Crystal; Method; Remark; E_ads at the most favorable site, referenced to the isolated atom, positive for binding [eV]; ETS (through-sheet penetration, free atom = 0) [eV]; Most favorable site energy, adatom on the perfect sheet as reference [eV]; Energy at the top of the pass-through path measured from the adatom state on the pristine monolayer [eV]
single Pt atom on freestanding monolayer 1H-TaS₂ with an O_S substitutional defect in the upper face; RPBE on rev-vdW-DF2 geometries; the same calculation in r2SCAN+rVV10 missed its lab check; 3.51; -0.96; -0.43; 2.12